Calculated properties

crystal	case	theory	remark	result
hydroxylated wurtzite ZnO(0001), with 5.6 bridging OH per nm²	S atom (bonded to H and C, and to Zn of the surface; donating an H bond to O) of intact adsorbed EtSH, coverage 0.92 per nm²	HSE06 ΔSCF on r2SCAN+rVV10 geometries	its lab check passed, but had no case like this; the slab has an unscreened polarization field; the slab's own field lowers the top's lines by roughly 0.2 eV against the substrate's; at best metastable, as a reacted form is lower; a bond of the surface opens	BE(S 2p3/2) relative to E_vac of the surface prior to adsorption (single-line experimental calibration) 167.39 eV
bare GaAs(110) surface	S atom (bonded to 2 H, and to Ga of the surface) of intact adsorbed H2S, coverage 0.74 per nm²	PBEsol ΔSCF on r2SCAN+rVV10 geometries	its lab check passed, but had no case like this	BE(S 2p3/2) relative to E_vac of the surface prior to adsorption (single-line experimental calibration) 168.42 eV
bare 4H-SiC(11-20)	S atom (in C2H5S; bonded to C, and to Si of the surface) of reacted EtSH (split into C2H5S (on Si) and H (on C)), coverage 0.93 per nm²	PBEsol ΔSCF on r2SCAN+rVV10 geometries	its lab check passed, but had no case like this; other products may be lower	BE(S 2p3/2) relative to E_vac of the surface prior to adsorption (single-line experimental calibration) 167.10 eV
SH/H-terminated Ge(100)-(2×1) (one of each per dimer, all SH on the same side of the dimer row)	surface S atom (bonded to Ge, and to W of the adsorbate; 0.1 Å above the adsorbate-free surface's top heavy atom) beside the adsorbed product of the step S-H* + WF6 → S-WF5* + HF, coverage 0.78 per nm²	HSE06 ΔSCF on r2SCAN+rVV10 geometries	its lab check passed, but had no case like this; the product may have lower forms; less sure, as electrons probably drifted into a level that the hole pulls down	BE(S 2p3/2) relative to E_vac of the surface prior to adsorption (single-line experimental calibration) 167.04 eV
a-HfO2 (6.7 OH/nm²)	S atom (bonded to 2 O, and to O of the surface) of intact adsorbed SO2, coverage 0.84 per nm²	r2SCAN ΔSCF on r2SCAN+rVV10 geometries	its lab check passed, but had no case like this; one small patch, and a learned potential made the glass	BE(S 2p3/2) relative to E_vac of the surface prior to adsorption (single-line experimental calibration) 171.21 eV
zinc-blende ZnS(110) surface with one H2S for every top-layer Zn, a third of them dissociated into SH and H	surface S atom (bonded to Zn, and to W of the adsorbate; accepting 2 H bonds from S; 0.2 Å below the adsorbate-free surface's top heavy atom) beside the adsorbed product of the step S-H* + WF6 → S-WF5* + HF, coverage 0.82 per nm²	HSE06 ΔSCF on r2SCAN+rVV10 geometries	its lab check passed, but had no case like this; the surface is metastable, as it has a lower form; the product may have lower forms; less sure, as electrons probably drifted into a level that the hole pulls down	BE(S 2p3/2) relative to E_vac of the surface prior to adsorption (single-line experimental calibration) 166.75 eV; binding energy offset of the sulfur 2p3/2 photoemission peak from the substrate's own peak 0.39 eV
bare anatase TiO2(101)	S atom (bonded to H and C, and to Ti of the surface) of intact adsorbed EtSH, coverage 0.86 per nm²	r2SCAN ΔSCF on r2SCAN+rVV10 geometries	its lab check passed, but had no case like this	BE(S 2p3/2) relative to E_vac of the surface prior to adsorption (single-line experimental calibration) 168.97 eV
TiN(111) slab capped by a complete layer of NH in place of the next N plane	S atom (in CH3O3S, which has no bond to the surface; bonded to 3 O and C) of reacted MeSO3H (split into CH3O3S (with no bond to the surface) and H (on N)), coverage 1.08 per nm²	RPBE ΔSCF on r2SCAN+rVV10 geometries	its lab check passed, but had no case like this; an idealized termination; other products may be lower; the hole is probably overscreened in this small cell	EB(S 2p3/2) (EF = 0, calibrated to one experimental line) 167.72 eV
bare monoclinic-phase ZrO2 (-111) substrate	S atom (in CH3S; bonded to C, and to 2 Zr of the surface; accepting an H bond from O) of reacted MeSH (split into CH3S (on Zr) and H (on O)), coverage 0.75 per nm²	PBEsol ΔSCF on r2SCAN+rVV10 geometries	its lab check passed, but had no case like this; other products may be lower	BE(S 2p3/2) relative to E_vac of the surface prior to adsorption (single-line experimental calibration) 166.81 eV
Mo(110) (clean surface)	S atom (bonded to 4 Mo of the surface) of reacted SO2 (split into 2 × O (on Mo) and S (on Mo)), coverage 0.89 per nm²	RPBE ΔSCF on r2SCAN+rVV10 geometries	other products may be lower	EB(S 2p3/2) (EF = 0, calibrated to one experimental line) 161.62 eV